Relaxed structures from a DFT study of interstitial O near the interface of Al2O3 on cation-terminated In0.5Ga0.5As(001)

They can include metastable forms and reference structures, such as a clean host or a free molecule. Learned potentials proposed many of the starting structures, and made any amorphous part.

A periodic cell (Al58As48Ga28H2In28O99, charge -2), relaxed in r2SCAN:
263
Lattice="11.849 0 0 0 11.7451 0 0.4268 0.5867 31.418" pbc="T T T"
In 0.473 0.138 0.044
Ga 9.197 3.149 0.047
O 7.941 10.656 0.107
Ga 2.699 3.502 0.346
In 11.41 6.639 0.315
In 6.177 0.09 0.437
Ga 2.925 9.192 0.885
Ga 8.971 9.303 0.909
As 7.62 1.933 1.605
As 4.224 5.083 1.571
As 10.227 4.76 1.687
As 7.428 7.603 1.724
As 1.689 1.737 1.796
As 1.473 7.578 1.897
As 10.529 10.886 1.87
As 4.429 10.698 2.012
In 5.858 3.508 2.892
In 0.07 3.293 3.096
Ga 8.962 0.474 3.176
Ga 8.803 6.236 3.184
Ga 2.93 6.133 3.303
In 6.021 9.059 3.333
In 0.049 9.269 3.331
Ga 3 0.444 3.384
As 7.476 4.752 4.631
As 10.302 1.928 4.655
As 4.458 1.965 4.652
As 10.259 7.702 4.665
As 7.624 10.67 4.669
As 1.582 4.695 4.761
As 4.28 7.697 4.756
As 1.676 10.661 4.833
Ga 9.09 3.534 6.033
In 5.958 0.355 6.058
In 0.112 6.353 6.119
Ga 8.924 9.171 6.146
In 11.831 0.418 6.169
Ga 3.013 3.279 6.178
In 5.935 6.221 6.151
Ga 3.039 9.195 6.26
O 8.554 2.628 7.534
As 10.392 4.936 7.602
As 7.541 7.704 7.626
As 1.635 1.822 7.66
As 4.367 4.736 7.666
As 1.675 7.723 7.695
As 10.269 10.623 7.656
As 4.404 10.682 7.675
As 7.292 1.5 8.017
In 11.814 3.288 9.047
Ga 2.967 0.333 9.119
Ga 2.984 6.177 9.108
Ga 8.918 6.23 9.061
In 5.931 9.126 9.114
In 11.85 9.135 9.115
In 5.827 3.265 9.258
Ga 8.874 11.871 9.277
As 10.272 1.759 10.562
As 1.591 4.722 10.571
As 7.585 4.738 10.56
As 4.364 7.611 10.593
As 10.282 7.631 10.608
As 1.604 10.595 10.588
As 4.27 1.761 10.69
As 7.524 10.449 10.731
Ga 8.944 3.261 12.01
Ga 2.951 9.073 11.985
In 5.986 0.337 12.076
In 11.867 0.315 12.07
Ga 2.92 3.277 12.058
In 6.006 6.177 12.072
In 11.89 6.178 12.085
Ga 8.922 9.007 12.127
As 4.34 10.523 13.394
As 1.578 1.844 13.537
As 7.597 1.847 13.511
As 4.366 4.696 13.502
As 10.277 10.52 13.527
As 10.32 4.666 13.565
As 7.604 7.568 13.649
As 1.622 7.67 13.571
Ga 3.022 0.299 14.764
Ga 8.961 0.328 14.907
Ga 3.017 6.154 14.945
In 5.95 9.165 14.915
In 5.926 3.227 15.006
In 11.884 3.255 15.139
Ga 8.984 6.062 15.1
In 11.773 9.021 15.077
As 1.579 10.719 16.231
As 4.482 1.483 16.329
As 7.447 10.779 16.322
As 4.474 7.582 16.397
As 10.345 1.606 16.526
As 1.753 4.733 16.507
As 7.606 4.543 16.552
As 10.364 7.449 16.698
Ga 2.886 9.076 17.411
Ga 8.756 9.129 17.504
Ga 3.073 2.929 17.622
In 6.401 6.47 17.795
In 0.414 0.506 18.033
Ga 8.865 2.852 18.016
O 1.531 8.009 18.164
In 6.092 0.411 18.274
In 0.476 6.205 18.316
O 7.377 8.181 18.397
O 1.637 2.132 18.584
O 7.875 1.495 18.925
O 4.357 3.335 18.936
H 9.628 3.75 19.028
O 2.825 10.033 19.098
O 8.771 10.171 19.135
O 3.415 6.028 19.512
O 4.351 0.702 19.588
Al 1.379 8.99 19.601
O 5.742 10.247 19.69
O 0.775 4.634 19.771
Al 4.618 4.838 19.783
O 6.107 5.833 19.791
Al 7.241 9.31 19.772
O 11.525 9.335 19.843
O 11.704 11.758 19.97
Al 1.19 2.963 20.071
Al 10.228 10.647 20.135
Al 4.066 10.789 20.145
O 11.833 6.963 20.481
Al 4.411 2.244 20.566
Al 8.059 1.463 20.741
O 11.501 2.503 20.797
O 6.316 2.192 20.883
Al 3.151 6.815 20.999
O 2.307 8.316 20.952
O 9.622 0.488 21.113
O 2.643 2.93 21.085
O 7.244 8.209 21.197
Al 0.516 5.516 21.256
Al 11.05 8.345 21.346
O 4.803 4.016 21.366
Al 6.248 6.71 21.36
O 9.632 9.552 21.427
O 8.612 3.088 21.49
Al 11.468 0.856 21.649
O 3.244 10.604 21.803
Al 10.342 3.285 21.933
Al 6.753 3.675 21.899
O 7.388 11.896 21.888
O 2.181 5.66 21.994
O 4.604 6.929 21.987
O 4.353 1.182 22.15
O 11.017 4.903 22.231
O 6.977 5.424 22.341
O 1.309 0.912 22.373
Al 3.123 4.073 22.436
O 9.948 7.387 22.466
Al 8.541 8.542 22.499
O 0.388 9.047 22.527
Al 2.206 9.238 22.478
Al 6.034 1.064 22.586
Al 9.027 11.459 22.793
Al 2.928 12.092 22.814
O 10.911 11.423 23.032
O 11.071 2.278 23.208
O 6.567 2.669 23.338
Al 10.341 6.03 23.495
O 1.657 3.735 23.597
O 2.931 8.087 23.637
O 4.216 4.736 23.692
O 8.589 9.943 23.676
Al 1.116 2.041 23.786
Al 3.855 6.543 23.816
O 7.655 7.657 23.82
Al 11.858 10.213 23.831
O 8.881 1.149 23.912
Al 7.338 5.957 24.028
O 1.847 10.323 24.07
O 9.01 5.134 24.183
O 2.863 1.287 24.339
O 6.22 12.167 24.337
O 11.824 6.34 24.434
Al 7.375 1.744 24.581
Al 1.248 5.086 24.738
O 5.329 6.78 24.742
Al 10.376 1.623 24.863
Al 8.217 8.9 25.102
Al 2.459 8.971 25.107
O 12.156 1.384 25.198
Al 5.103 4.645 25.246
O 6.867 4.749 25.217
O 11.072 9.518 25.235
O 2.697 5.92 25.256
O 6.393 9.503 25.367
O 9.539 7.511 25.522
O 10.321 3.311 25.72
Al 8.619 4.094 25.651
Al 11.471 7.743 25.713
Al 6.114 11.183 25.817
Al 3.758 1.448 25.873
O 4.703 3.003 25.944
Al 5.442 8.126 25.916
O 7.899 2.482 26.034
O 1.304 8.29 26.21
O 3.781 8.739 26.218
O 9.806 12.175 26.208
O 1.103 4.265 26.3
O 4.612 11.763 26.493
O 8.635 9.648 26.691
Al 10.33 10.458 26.712
Al 0.802 1.002 26.821
O 4.613 5.33 26.916
Al 2.687 5.077 27.042
Al 9.445 6.623 27.049
O 2.453 1.463 27.097
Al 11.475 3.63 27.073
O 11.21 6.554 27.062
O 6.645 7.433 27.054
O 12.153 11.128 27.051
O 6.993 12.006 27.15
O 8.838 4.992 27.171
Al 8.529 1.185 27.309
Al 2.654 8.067 27.615
Al 4.952 3.623 27.731
O 11.61 2.027 27.821
O 1.963 6.422 27.987
Al 7.653 8.786 28.048
Al 5.703 6.294 28.145
O 3.19 3.771 28.193
O 10.857 9.423 28.219
Al 5.469 12.035 28.34
O 4.976 2.035 28.436
O 8.965 2.56 28.429
O 6.408 4.542 28.417
O 8.916 7.44 28.446
O 4.219 7.528 28.396
O 6.061 9.675 28.418
Al 12.152 6.18 28.487
Al 8.178 4.127 28.623
Al 0.399 10.392 28.629
Al 3.144 1.918 28.741
O 11.815 4.456 28.664
O 1.998 9.493 28.692
O 9.297 11.96 28.752
O 3.764 11.852 29.11
Al 10.574 1.407 29.176
Al 5.236 8.514 29.458
Al 10.011 8.453 29.481
O 8.445 9.467 29.52
O 6.264 7.089 29.708
O 11.473 7.185 29.698
O 11.785 11.762 29.692
Al 3.064 10.445 29.769
Al 8.134 11.135 29.784
O 6.576 11.999 29.799
O 1.789 2.11 29.885
Al 0.708 3.511 30.016
O 8.746 4.684 30.17
O 10.984 2.617 30.553
O 4.202 9.346 30.601
H 4.145 3.416 30.771
O 1.492 4.681 31.043
O 10.446 8.829 31.2
O 2.17 10.8 31.235
In 7.104 5.972 31.386

A periodic cell (Al58As48Ga28H2In28O99), relaxed in r2SCAN:
263
Lattice="11.849 0 0 0 11.7451 0 0.4268 0.5867 31.418" pbc="T T T"
In 0.447 0.121 0.044
In 6.534 5.648 0.005
Ga 9.104 3.153 0.099
O 7.916 10.65 0.102
Ga 2.657 3.328 0.222
In 11.453 6.624 0.26
In 6.148 0.081 0.441
Ga 9.001 9.32 0.82
Ga 2.926 9.19 0.855
As 4.374 4.774 1.481
As 10.273 4.737 1.648
As 7.656 1.829 1.659
As 7.535 7.538 1.685
As 1.641 1.691 1.791
As 1.556 7.495 1.829
As 10.559 10.801 1.9
As 4.44 10.653 2.002
In 5.912 3.299 3.036
In 11.884 3.224 3.135
Ga 9.026 0.388 3.237
Ga 3.111 6.103 3.178
Ga 8.9 6.166 3.162
Ga 2.956 0.358 3.337
In 6.034 8.996 3.291
In 0.094 9.134 3.33
As 4.385 1.837 4.625
As 1.691 4.654 4.624
As 7.494 4.77 4.568
As 10.293 1.864 4.742
As 4.345 7.624 4.715
As 10.305 7.588 4.671
As 7.666 10.562 4.666
As 1.682 10.583 4.803
In 5.921 0.262 6.007
Ga 8.887 3.413 6.03
Ga 3.03 3.228 6.147
In 0.101 6.134 6.117
In 11.86 0.316 6.21
In 5.976 6.176 6.165
Ga 3.044 9.105 6.22
Ga 8.995 9.074 6.173
As 7.352 2.015 7.313
As 1.692 1.751 7.634
As 4.42 4.659 7.631
As 10.33 4.68 7.606
As 1.736 7.543 7.627
As 7.612 7.616 7.632
As 4.451 10.564 7.64
As 10.473 10.385 7.665
O 8.587 0.876 7.833
Ga 3.061 0.272 9.09
In 11.91 3.184 9.102
Ga 3.079 6.103 9.1
Ga 9.005 6.152 9.083
In 0.18 8.955 9.141
In 6.029 9.076 9.119
In 5.995 3.248 9.18
Ga 9.222 11.747 9.293
As 4.424 1.716 10.592
As 1.674 4.678 10.559
As 7.668 4.692 10.588
As 4.445 7.559 10.575
As 10.367 7.554 10.612
As 1.7 10.539 10.567
As 10.403 1.696 10.655
As 7.632 10.468 10.654
Ga 3.044 3.218 12.006
Ga 3.041 9.03 11.982
In 11.997 0.234 12.129
In 6.077 0.294 12.062
Ga 9.021 3.211 12.052
In 6.073 6.139 12.092
In 11.969 6.112 12.112
Ga 8.988 8.988 12.087
As 4.426 10.488 13.378
As 1.701 1.813 13.52
As 7.652 1.805 13.52
As 4.431 4.649 13.491
As 10.343 10.466 13.521
As 10.388 4.622 13.582
As 1.691 7.639 13.56
As 7.675 7.556 13.624
Ga 3.113 12.004 14.768
Ga 9.019 0.278 14.905
Ga 3.076 6.117 14.939
In 6.013 9.128 14.922
In 5.984 3.194 15.023
In 11.959 3.197 15.136
Ga 9.043 6.044 15.096
In 11.834 8.978 15.089
As 1.633 10.7 16.216
As 4.521 1.47 16.348
As 7.481 10.766 16.317
As 4.515 7.555 16.395
As 10.389 1.565 16.516
As 7.661 4.533 16.547
As 1.791 4.714 16.496
As 10.399 7.431 16.702
Ga 2.922 9.055 17.417
Ga 8.781 9.117 17.507
Ga 3.088 2.914 17.63
In 6.441 6.446 17.802
In 0.454 0.476 18.035
Ga 8.9 2.818 18.011
O 1.542 8.01 18.154
In 6.103 0.401 18.29
In 0.515 6.194 18.309
O 7.398 8.17 18.395
O 1.638 2.13 18.584
O 7.87 1.5 18.929
O 4.356 3.343 18.941
H 9.673 3.705 19.021
O 2.83 10.033 19.091
O 8.767 10.178 19.125
O 3.387 6.034 19.508
O 4.35 0.713 19.6
Al 1.37 8.996 19.588
O 5.747 10.262 19.669
O 0.753 4.636 19.766
Al 4.598 4.851 19.784
O 6.09 5.842 19.793
Al 7.242 9.311 19.759
O 11.517 9.346 19.825
O 11.691 11.77 19.967
Al 1.176 2.966 20.068
Al 10.216 10.658 20.129
Al 4.061 10.799 20.145
O 11.822 6.974 20.473
Al 4.401 2.259 20.573
Al 8.042 1.487 20.748
O 11.491 2.514 20.811
O 6.301 2.216 20.895
O 2.291 8.333 20.947
Al 3.126 6.827 20.994
O 9.605 0.506 21.114
O 2.627 2.942 21.084
O 7.225 8.226 21.194
Al 0.492 5.526 21.251
Al 11.034 8.354 21.334
O 4.781 4.038 21.371
Al 6.228 6.729 21.36
O 9.622 9.56 21.416
O 8.594 3.112 21.495
Al 11.453 0.863 21.638
O 3.225 10.629 21.799
Al 10.324 3.298 21.934
Al 6.736 3.704 21.904
O 7.371 11.934 21.912
O 2.157 5.674 21.993
O 4.58 6.944 21.982
O 4.333 1.212 22.168
O 10.989 4.92 22.229
O 1.28 0.934 22.383
Al 3.101 4.089 22.432
O 6.956 5.453 22.356
O 9.923 7.403 22.464
Al 8.524 8.568 22.494
O 0.366 9.067 22.517
Al 2.184 9.261 22.467
Al 6.014 1.1 22.603
Al 9.006 11.503 22.803
Al 2.904 12.116 22.815
O 10.889 11.457 23.036
O 11.041 2.323 23.236
O 6.545 2.71 23.354
Al 10.306 6.04 23.483
O 1.634 3.757 23.6
O 2.908 8.11 23.631
O 4.188 4.759 23.694
O 8.574 9.977 23.669
Al 1.076 2.068 23.788
Al 3.833 6.568 23.799
O 7.63 7.699 23.826
Al 11.833 10.235 23.816
O 8.857 1.185 23.938
Al 7.295 6.002 24.044
O 1.818 10.343 24.066
O 8.975 5.188 24.234
O 6.193 0.47 24.367
O 2.826 1.298 24.352
O 11.78 6.37 24.432
Al 7.352 1.789 24.599
Al 1.211 5.117 24.721
O 5.311 6.817 24.725
Al 10.34 1.68 24.883
Al 8.194 8.947 25.093
Al 2.426 8.99 25.094
O 12.118 1.457 25.226
Al 5.067 4.651 25.237
O 6.826 4.792 25.246
O 2.657 5.95 25.247
O 11.042 9.559 25.231
O 6.372 9.55 25.382
O 9.492 7.57 25.551
Al 8.562 4.147 25.701
Al 11.424 7.776 25.7
O 10.26 3.361 25.766
Al 6.094 11.23 25.841
Al 3.716 1.467 25.878
Al 5.416 8.165 25.887
O 4.655 3.027 25.959
O 7.85 2.527 26.067
O 1.266 8.32 26.209
O 3.75 8.763 26.214
O 9.768 0.499 26.25
O 1.059 4.309 26.301
O 4.588 11.803 26.531
O 8.606 9.705 26.691
Al 10.302 10.511 26.691
Al 0.759 1.053 26.837
O 4.558 5.362 26.898
Al 2.643 5.111 27.014
O 11.16 6.569 27.044
O 2.414 1.496 27.116
Al 11.439 3.67 27.075
Al 9.396 6.653 27.052
O 6.591 7.476 27.074
O 12.114 11.179 27.057
O 6.962 12.055 27.191
Al 8.479 1.271 27.347
O 8.751 5.038 27.252
Al 2.615 8.101 27.595
Al 4.882 3.664 27.73
O 11.563 2.075 27.858
O 1.936 6.455 27.978
Al 7.642 8.838 28.03
Al 5.62 6.334 28.119
O 3.129 3.815 28.201
O 10.832 9.453 28.201
Al 5.427 12.101 28.343
Al 12.125 6.207 28.444
O 4.18 7.562 28.402
O 6.065 9.715 28.429
O 4.933 2.091 28.46
O 8.839 2.656 28.536
O 6.294 4.612 28.467
O 8.877 7.466 28.462
Al 12.216 10.423 28.617
Al 8.04 4.214 28.716
O 11.757 4.497 28.673
O 1.965 9.529 28.688
Al 3.098 1.959 28.751
O 9.248 12.038 28.784
O 3.723 11.904 29.136
Al 10.542 1.436 29.208
Al 5.201 8.571 29.422
Al 10.004 8.48 29.454
O 8.442 9.502 29.521
O 6.201 7.122 29.73
O 11.44 7.184 29.672
O 11.74 11.783 29.709
Al 3.029 10.48 29.759
Al 8.086 11.166 29.768
O 6.528 12.028 29.819
O 1.728 2.139 29.899
Al 0.642 3.54 30.006
O 8.337 4.753 30.428
O 10.894 2.688 30.561
O 4.185 9.386 30.578
H 4.13 3.251 30.686
O 1.492 4.671 31.038
O 10.49 8.842 31.165
O 2.144 10.794 31.245

A periodic cell (Al58As48Ga28H2In28O99), relaxed in r2SCAN:
263
Lattice="11.849 0 0 0 11.7451 0 0.4268 0.5867 31.418" pbc="T T T"
In 0.455 0.12 0.038
In 6.535 5.636 0.001
Ga 9.103 3.145 0.088
O 7.893 10.62 0.109
Ga 2.663 3.326 0.218
In 11.443 6.62 0.257
In 6.141 0.079 0.434
Ga 2.916 9.188 0.846
Ga 8.987 9.298 0.826
As 4.381 4.766 1.491
As 7.654 1.825 1.648
As 10.257 4.734 1.642
As 7.534 7.5 1.705
As 1.661 1.687 1.79
As 1.552 7.49 1.821
As 10.557 10.791 1.88
As 4.426 10.659 1.988
In 5.921 3.291 3.048
In 0.047 3.239 3.098
Ga 9.029 0.382 3.214
Ga 3.11 6.104 3.175
Ga 8.884 6.121 3.204
In 6.003 8.982 3.254
In 0.088 9.129 3.32
Ga 2.975 0.37 3.353
As 1.68 4.659 4.609
As 7.516 4.687 4.641
As 7.653 10.538 4.607
As 4.419 1.83 4.661
As 10.324 1.856 4.7
As 4.338 7.625 4.71
As 10.301 7.582 4.67
As 1.692 10.571 4.789
In 5.966 0.219 6.022
Ga 3.019 3.243 6.135
Ga 8.957 3.319 6.107
In 0.103 6.14 6.119
Ga 8.96 9.071 6.137
In 11.9 0.335 6.169
In 5.977 6.171 6.152
Ga 3.041 9.106 6.229
As 7.269 2.051 7.366
As 1.697 1.762 7.626
As 10.354 4.681 7.624
As 4.277 4.799 7.597
As 7.603 7.619 7.621
As 1.627 7.652 7.64
As 4.455 10.56 7.645
As 10.306 10.564 7.61
O 7.854 1.262 8.836
Ga 3.064 0.284 9.087
In 11.937 3.194 9.118
In 5.847 3.387 9.087
Ga 2.975 6.209 9.107
Ga 8.992 6.152 9.079
In 6.034 9.077 9.132
In 11.883 9.108 9.107
Ga 9.13 11.82 9.363
As 4.441 1.741 10.549
As 7.642 4.663 10.53
As 1.69 10.546 10.547
As 1.678 4.695 10.57
As 4.436 7.566 10.574
As 10.363 7.562 10.592
As 10.465 1.683 10.672
As 7.659 10.392 10.705
In 6.104 0.301 12
Ga 3.06 3.214 11.992
Ga 9.018 3.189 12.003
Ga 3.035 9.038 11.973
In 6.08 6.12 12.064
In 11.962 6.124 12.106
Ga 8.995 8.933 12.125
In 0.183 11.969 12.157
As 4.43 10.515 13.341
As 1.72 1.824 13.526
As 7.657 1.799 13.494
As 4.438 4.646 13.481
As 10.351 10.451 13.52
As 10.368 4.622 13.551
As 7.661 7.521 13.638
As 1.69 7.644 13.554
Ga 3.128 12.007 14.763
Ga 3.077 6.117 14.926
In 6.004 9.137 14.891
Ga 9.021 12.017 14.888
In 5.993 3.187 15.004
In 11.95 3.209 15.113
Ga 9.039 6.021 15.099
In 11.839 8.975 15.095
As 1.642 10.702 16.208
As 4.532 1.471 16.344
As 7.481 10.759 16.301
As 4.516 7.561 16.376
As 10.39 1.567 16.496
As 7.657 4.518 16.549
As 1.79 4.714 16.482
As 10.398 7.42 16.697
Ga 2.925 9.053 17.41
Ga 8.779 9.109 17.493
Ga 3.089 2.913 17.618
In 6.436 6.443 17.788
In 0.453 0.479 18.018
Ga 8.902 2.809 18.003
O 1.544 8.009 18.146
In 6.107 0.395 18.28
In 0.515 6.192 18.3
O 7.396 8.164 18.384
O 1.639 2.129 18.574
O 7.875 1.489 18.923
O 4.355 3.34 18.933
H 9.681 3.69 19.014
O 2.835 10.028 19.086
O 8.77 10.171 19.113
O 3.388 6.031 19.501
O 4.353 0.708 19.593
Al 1.374 8.993 19.581
Al 7.244 9.305 19.748
O 5.75 10.259 19.662
O 0.755 4.632 19.757
Al 4.599 4.848 19.775
O 6.09 5.84 19.783
O 11.521 9.343 19.821
O 11.689 11.769 19.951
Al 1.179 2.962 20.059
Al 10.217 10.652 20.117
Al 4.065 10.795 20.138
O 11.823 6.969 20.467
Al 4.402 2.255 20.563
Al 8.044 1.481 20.74
O 11.495 2.509 20.806
O 6.304 2.211 20.886
O 2.292 8.329 20.941
Al 3.128 6.823 20.986
O 9.607 0.5 21.107
O 2.628 2.937 21.077
Al 0.494 5.521 21.242
O 7.226 8.221 21.185
Al 6.23 6.724 21.349
Al 11.036 8.35 21.327
O 4.784 4.033 21.363
O 9.623 9.555 21.407
O 8.597 3.106 21.488
Al 11.455 0.855 21.625
O 3.227 10.625 21.793
Al 10.327 3.293 21.927
Al 6.739 3.698 21.895
O 7.374 11.93 21.907
O 2.159 5.67 21.986
O 4.582 6.939 21.975
O 4.335 1.21 22.161
O 10.992 4.915 22.221
O 6.959 5.447 22.346
O 1.281 0.928 22.375
Al 3.103 4.084 22.424
O 9.924 7.399 22.458
Al 8.525 8.563 22.485
O 0.367 9.061 22.512
Al 2.186 9.257 22.461
Al 6.016 1.097 22.595
Al 9.009 11.497 22.796
Al 2.906 12.114 22.806
O 10.891 11.451 23.026
O 11.042 2.321 23.233
O 6.549 2.706 23.347
Al 10.309 6.035 23.475
O 1.635 3.751 23.593
O 2.91 8.105 23.625
O 4.19 4.754 23.685
O 8.576 9.971 23.661
Al 1.074 2.063 23.78
Al 3.834 6.563 23.789
O 7.63 7.694 23.818
Al 11.834 10.23 23.809
O 8.86 1.176 23.935
Al 7.302 5.994 24.032
O 1.819 10.338 24.061
O 8.979 5.181 24.226
O 2.827 1.294 24.345
O 6.194 0.466 24.361
O 11.782 6.365 24.426
Al 7.354 1.783 24.591
Al 1.212 5.11 24.714
O 5.308 6.81 24.722
Al 10.341 1.676 24.879
Al 8.196 8.942 25.085
Al 2.427 8.985 25.088
O 12.119 1.451 25.22
Al 5.067 4.655 25.23
O 6.828 4.789 25.238
O 2.658 5.944 25.24
O 11.043 9.555 25.225
O 6.373 9.545 25.376
O 9.493 7.566 25.543
Al 8.563 4.142 25.695
Al 11.426 7.771 25.692
O 10.261 3.356 25.763
Al 6.096 11.226 25.835
Al 3.718 1.465 25.87
Al 5.417 8.16 25.881
O 4.655 3.028 25.952
O 7.851 2.522 26.061
O 1.267 8.314 26.202
O 3.751 8.758 26.209
O 9.77 0.496 26.252
O 1.059 4.304 26.295
O 4.591 11.802 26.525
O 8.607 9.7 26.684
Al 10.303 10.505 26.685
Al 0.761 1.048 26.83
O 4.558 5.361 26.894
Al 2.643 5.107 27.007
Al 9.397 6.649 27.045
O 11.161 6.566 27.039
O 2.416 1.493 27.109
Al 11.44 3.666 27.071
O 6.589 7.473 27.07
O 12.116 11.174 27.05
O 8.751 5.035 27.244
O 6.964 12.049 27.187
Al 8.479 1.268 27.346
Al 2.617 8.096 27.588
Al 4.882 3.662 27.723
O 11.567 2.07 27.854
O 1.937 6.451 27.972
Al 7.642 8.835 28.022
Al 5.619 6.331 28.116
O 3.128 3.811 28.195
O 10.832 9.451 28.198
Al 5.429 12.1 28.336
Al 12.126 6.205 28.438
O 4.18 7.559 28.4
O 6.066 9.712 28.428
O 4.934 2.089 28.454
O 8.838 2.655 28.528
O 6.294 4.609 28.461
O 8.877 7.461 28.455
Al 12.219 10.418 28.61
Al 3.1 1.956 28.743
Al 8.039 4.211 28.707
O 11.76 4.495 28.669
O 1.968 9.524 28.679
O 9.246 12.038 28.792
O 3.724 11.901 29.13
Al 10.549 1.428 29.204
Al 10.002 8.475 29.448
Al 5.202 8.567 29.42
O 8.443 9.497 29.512
O 6.2 7.117 29.73
O 11.443 7.184 29.667
Al 3.031 10.476 29.749
O 11.746 11.779 29.703
Al 8.083 11.158 29.769
O 6.528 12.027 29.813
O 1.733 2.137 29.897
Al 0.646 3.538 30.002
O 8.337 4.747 30.42
O 10.898 2.683 30.557
O 4.186 9.384 30.575
H 4.137 3.264 30.674
O 1.493 4.665 31.041
O 10.474 8.827 31.164
O 2.139 10.787 31.231
